Calculated properties

[Te(C6H6O7)(OH)2(H2O)](aq), octahedral, singlet, ligand bound by 1 alcohol O and 2 carboxyl O, protonated at carboxyl O ×2; ligand, in any protonation state: citrate | B3LYP-D4/C-PCM with 12 explicit outer waters | mean Te–O(alcohol) bond length 2.012 angstrom | mean tellurium–carboxyl oxygen bond length 2.582 angstrom | average Te–OH bond length 1.965 angstrom | average Te–O distance to the coordinated water molecules 2.622 angstrom | count of donated hydrogen bonds to outer-sphere water 6 | number of HOH···solute hydrogen bonds from the outer waters 7